Calculated properties

We ran r²SCAN on SrZnB2O5 (C2) and found that its r.m.s. amplitude of vibration of boron parallel to the a axis at 298 K is 0.082 Å, its rms displacement of B along the b axis at 298 K is 0.084 Å, its rms displacement of B along c at 298 K is 0.107 Å, its r.m.s. amplitude of vibration of oxygen parallel to the a axis at 298 K is 0.095 Å, its rms displacement of O along the b axis at 298 K is 0.096 Å and its rms displacement of O along c at 298 K is 0.128 Å. When MgCd2O3 (Cc) is calculated with r²SCAN, the r.m.s. amplitude of vibration of oxygen parallel to the a axis at 298 K is 0.100 Å, the rms displacement of O along the b axis at 298 K is 0.098 Å and the rms displacement of O along c at 298 K is 0.102 Å. When NaPb2AcSe4 (I4/mmm) is calculated with r²SCAN+rVV10, the rms displacement of Se along c at 298 K is 0.112 Å and the u_rms,⊥c(Se, 298 K) is 0.113 Å. We ran r²SCAN+U on NiInGaF6 (P312) and found that its rms displacement of F along c at 298 K is 0.153 Å and its u_rms,⊥c(F, 298 K) is 0.130 Å. We ran r²SCAN on KAu(IO3)4 (C2) and found that its r.m.s. amplitude of vibration of iodine parallel to the a axis at 298 K is 0.102 Å, its rms displacement of I along the b axis at 298 K is 0.119 Å, its rms displacement of I along c at 298 K is 0.105 Å, its r.m.s. amplitude of vibration of oxygen parallel to the a axis at 298 K is 0.137 Å, its rms displacement of O along the b axis at 298 K is 0.144 Å and its rms displacement of O along c at 298 K is 0.143 Å. When Cu2ZnGeSe2S2 (Fmm2) is calculated with r²SCAN, the r.m.s. amplitude of vibration of sulfur parallel to the a axis at 298 K is 0.090 Å, the rms displacement of S along the b axis at 298 K is 0.096 Å and the rms displacement of S along c at 298 K is 0.092 Å. We ran r²SCAN+U on RbWO(P2O7) (P2_1/c) and found that its r.m.s. amplitude of vibration of phosphorus parallel to the a axis at 298 K is 0.076 Å, its rms displacement of P along the b axis at 298 K is 0.081 Å, its rms displacement of P along c at 298 K is 0.087 Å, its r.m.s. amplitude of vibration of oxygen parallel to the a axis at 298 K is 0.112 Å, its rms displacement of O along the b axis at 298 K is 0.119 Å and its rms displacement of O along c at 298 K is 0.118 Å. We ran r²SCAN on PtF4 (Fdd2) and found that its r.m.s. amplitude of vibration of platinum parallel to the a axis at 298 K is 0.080 Å, its rms displacement of Pt along the b axis at 298 K is 0.079 Å, its rms displacement of Pt along c at 298 K is 0.096 Å, its r.m.s. amplitude of vibration of fluorine parallel to the a axis at 298 K is 0.125 Å, its rms displacement of F along the b axis at 298 K is 0.123 Å and its rms displacement of F along c at 298 K is 0.120 Å. When Cu2CdGeTe3Se (Cm) is calculated with r²SCAN+rVV10, the r.m.s. amplitude of vibration of copper parallel to the a axis at 298 K is 0.132 Å, the rms displacement of Cu along the b axis at 298 K is 0.134 Å, the rms displacement of Cu along c at 298 K is 0.138 Å, the r.m.s. amplitude of vibration of cadmium parallel to the a axis at 298 K is 0.134 Å, the rms displacement of Cd along the b axis at 298 K is 0.132 Å and the rms displacement of Cd along c at 298 K is 0.138 Å. When LaGaSe2 (Pm) is calculated with r²SCAN+rVV10, the r.m.s. amplitude of vibration of selenium parallel to the a axis at 298 K is 0.088 Å, the rms displacement of Se along the b axis at 298 K is 0.088 Å and the rms displacement of Se along c at 298 K is 0.081 Å. When Hg2CdTe3 (Cc) is calculated with r²SCAN+rVV10, the r.m.s. amplitude of vibration of mercury parallel to the a axis at 298 K is 0.206 Å, the rms displacement of Hg along the b axis at 298 K is 0.206 Å, the rms displacement of Hg along c at 298 K is 0.208 Å, the r.m.s. amplitude of vibration of cadmium parallel to the a axis at 298 K is 0.171 Å, the rms displacement of Cd along the b axis at 298 K is 0.168 Å and the rms displacement of Cd along c at 298 K is 0.171 Å. We ran r²SCAN+U on CrTiO3 (P1) and found that its r.m.s. amplitude of vibration of oxygen parallel to the a axis at 298 K is 0.067 Å, its rms displacement of O along the b axis at 298 K is 0.066 Å and its rms displacement of O along c at 298 K is 0.068 Å. We ran r²SCAN on EuGa2As2O7 (R32) and found that its rms displacement of O along c at 298 K is 0.139 Å and its u_rms,⊥c(O, 298 K) is 0.145 Å. We ran r²SCAN on LiAlAs2O7 (C2) and found that its r.m.s. amplitude of vibration of lithium parallel to the a axis at 298 K is 0.176 Å, its rms displacement of Li along the b axis at 298 K is 0.099 Å, its rms displacement of Li along c at 298 K is 0.200 Å, its r.m.s. amplitude of vibration of aluminum parallel to the a axis at 298 K is 0.071 Å, its rms displacement of Al along the b axis at 298 K is 0.064 Å and its rms displacement of Al along c at 298 K is 0.065 Å. When Y3O2(SeO3)2Cl (Pnma) is calculated with r²SCAN, the r.m.s. amplitude of vibration of chlorine parallel to the a axis at 298 K is 0.110 Å, the rms displacement of Cl along the b axis at 298 K is 0.106 Å, the rms displacement of Cl along c at 298 K is 0.105 Å, the r.m.s. amplitude of vibration of oxygen parallel to the a axis at 298 K is 0.105 Å, the rms displacement of O along the b axis at 298 K is 0.106 Å and the rms displacement of O along c at 298 K is 0.103 Å. When NaNiIO6 (P312) is calculated with r²SCAN, the rms displacement of O along c at 298 K is 0.096 Å and the u_rms,⊥c(O, 298 K) is 0.081 Å. We ran r²SCAN+rVV10 on Hg2CdTe2Se (Cmc2_1) and found that its r.m.s. amplitude of vibration of mercury parallel to the a axis at 298 K is 0.200 Å, its rms displacement of Hg along the b axis at 298 K is 0.211 Å, its rms displacement of Hg along c at 298 K is 0.211 Å, its r.m.s. amplitude of vibration of cadmium parallel to the a axis at 298 K is 0.175 Å, its rms displacement of Cd along the b axis at 298 K is 0.163 Å and its rms displacement of Cd along c at 298 K is 0.161 Å. We ran r²SCAN on Ag2Ga2Se3S (C2) and found that its r.m.s. amplitude of vibration of selenium parallel to the a axis at 298 K is 0.128 Å, its rms displacement of Se along the b axis at 298 K is 0.114 Å, its rms displacement of Se along c at 298 K is 0.113 Å, its r.m.s. amplitude of vibration of sulfur parallel to the a axis at 298 K is 0.105 Å, its rms displacement of S along the b axis at 298 K is 0.117 Å and its rms displacement of S along c at 298 K is 0.117 Å. When Al5As3S3 (Pmm2) is calculated with r²SCAN, the r.m.s. amplitude of vibration of aluminum parallel to the a axis at 298 K is 0.095 Å, the rms displacement of Al along the b axis at 298 K is 0.093 Å, the rms displacement of Al along c at 298 K is 0.098 Å, the r.m.s. amplitude of vibration of arsenic parallel to the a axis at 298 K is 0.088 Å, the rms displacement of As along the b axis at 298 K is 0.088 Å and the rms displacement of As along c at 298 K is 0.090 Å. When CoPO4 (C222_1) is calculated with r²SCAN+U, the r.m.s. amplitude of vibration of cobalt parallel to the a axis at 298 K is 0.123 Å, the rms displacement of Co along the b axis at 298 K is 0.125 Å, the rms displacement of Co along c at 298 K is 0.140 Å, the r.m.s. amplitude of vibration of phosphorus parallel to the a axis at 298 K is 0.129 Å, the rms displacement of P along the b axis at 298 K is 0.115 Å and the rms displacement of P along c at 298 K is 0.129 Å. When ZnGeAsP (I2_12_12_1) is calculated with r²SCAN, the r.m.s. amplitude of vibration of zinc parallel to the a axis at 298 K is 0.098 Å, the rms displacement of Zn along the b axis at 298 K is 0.097 Å, the rms displacement of Zn along c at 298 K is 0.099 Å, the r.m.s. amplitude of vibration of germanium parallel to the a axis at 298 K is 0.083 Å, the rms displacement of Ge along the b axis at 298 K is 0.082 Å and the rms displacement of Ge along c at 298 K is 0.080 Å. We ran r²SCAN+rVV10 on CdZn4Te4S (Imm2) and found that its r.m.s. amplitude of vibration of cadmium parallel to the a axis at 298 K is 0.131 Å, its rms displacement of Cd along the b axis at 298 K is 0.133 Å, its rms displacement of Cd along c at 298 K is 0.126 Å, its r.m.s. amplitude of vibration of zinc parallel to the a axis at 298 K is 0.124 Å, its rms displacement of Zn along the b axis at 298 K is 0.121 Å and its rms displacement of Zn along c at 298 K is 0.127 Å. We ran r²SCAN on BeZnGe2As4 (I-4) and found that its rms displacement of Be along c at 298 K is 0.096 Å, its u_rms,⊥c(Be, 298 K) is 0.097 Å, its rms displacement of Zn along c at 298 K is 0.097 Å, its u_rms,⊥c(Zn, 298 K) is 0.096 Å, its rms displacement of Ge along c at 298 K is 0.080 Å and its u_rms,⊥c(Ge, 298 K) is 0.083 Å. When KNiP3O9 (R3) is calculated with r²SCAN+U, the rms displacement of K along c at 298 K is 0.100 Å, the u_rms,⊥c(K, 298 K) is 0.149 Å, the rms displacement of Ni along c at 298 K is 0.078 Å, the u_rms,⊥c(Ni, 298 K) is 0.076 Å, the rms displacement of P along c at 298 K is 0.074 Å and the u_rms,⊥c(P, 298 K) is 0.082 Å. We ran r²SCAN on MnPdTiSe4 (Cm) and found that its r.m.s. amplitude of vibration of manganese parallel to the a axis at 298 K is 0.107 Å, its rms displacement of Mn along the b axis at 298 K is 0.113 Å, its rms displacement of Mn along c at 298 K is 0.113 Å, its r.m.s. amplitude of vibration of palladium parallel to the a axis at 298 K is 0.117 Å, its rms displacement of Pd along the b axis at 298 K is 0.113 Å and its rms displacement of Pd along c at 298 K is 0.112 Å. When ZnInAlTeSe3 (P1) is calculated with r²SCAN+rVV10, the r.m.s. amplitude of vibration of selenium parallel to the a axis at 298 K is 0.107 Å, the rms displacement of Se along the b axis at 298 K is 0.107 Å and the rms displacement of Se along c at 298 K is 0.105 Å. When SrTiGe2O7 (C2) is calculated with r²SCAN, the r.m.s. amplitude of vibration of germanium parallel to the a axis at 298 K is 0.064 Å, the rms displacement of Ge along the b axis at 298 K is 0.068 Å, the rms displacement of Ge along c at 298 K is 0.062 Å, the r.m.s. amplitude of vibration of oxygen parallel to the a axis at 298 K is 0.092 Å, the rms displacement of O along the b axis at 298 K is 0.087 Å and the rms displacement of O along c at 298 K is 0.092 Å. When MnCrVS4 (Cm) is calculated with r²SCAN, the r.m.s. amplitude of vibration of manganese parallel to the a axis at 298 K is 0.086 Å, the rms displacement of Mn along the b axis at 298 K is 0.093 Å, the rms displacement of Mn along c at 298 K is 0.082 Å, the r.m.s. amplitude of vibration of chromium parallel to the a axis at 298 K is 0.076 Å, the rms displacement of Cr along the b axis at 298 K is 0.076 Å and the rms displacement of Cr along c at 298 K is 0.072 Å. When MgGeF4 (C2) is calculated with r²SCAN+rVV10, the r.m.s. amplitude of vibration of fluorine parallel to the a axis at 298 K is 0.138 Å, the rms displacement of F along the b axis at 298 K is 0.134 Å and the rms displacement of F along c at 298 K is 0.133 Å. When Ca2BeGe2O7 (P-42_1m) is calculated with r²SCAN, the u_rms,⊥c(O, 298 K) is 0.124 Å. When ZnInGaSe3S (P1) is calculated with r²SCAN+rVV10, the r.m.s. amplitude of vibration of zinc parallel to the a axis at 298 K is 0.114 Å, the rms displacement of Zn along the b axis at 298 K is 0.115 Å, the rms displacement of Zn along c at 298 K is 0.115 Å, the r.m.s. amplitude of vibration of indium parallel to the a axis at 298 K is 0.106 Å, the rms displacement of In along the b axis at 298 K is 0.105 Å and the rms displacement of In along c at 298 K is 0.109 Å. When GaAl2P3 (Cc) is calculated with r²SCAN, the r.m.s. amplitude of vibration of gallium parallel to the a axis at 298 K is 0.084 Å, the rms displacement of Ga along the b axis at 298 K is 0.083 Å, the rms displacement of Ga along c at 298 K is 0.083 Å, the r.m.s. amplitude of vibration of aluminum parallel to the a axis at 298 K is 0.083 Å, the rms displacement of Al along the b axis at 298 K is 0.082 Å and the rms displacement of Al along c at 298 K is 0.083 Å.